DFT results

- SiSn (F-43m): PET-MAD-S 1.6 (machine-learned potential) energy relative to the P-3m1 structure -92.80 meV/atom